formula & symmetry & case & theory & result \\
\hline
magnesium zinc sulfide (MgZnS$_2$) & P3m1, no. 156 & (10$\bar{1}$0) face, top layer ZnS, then MgS, from the bulk band edges & HSE & ionization energy 7.46 eV \\
barium lanthanum telluride (BaLa$_2$Te$_4$) & Pnma, no. 62 & neutral missing Te atom, site 4c at 0.49 0.25 0.22, Te-rich & r2SCAN+rVV10 & formation energy 3.58 eV \\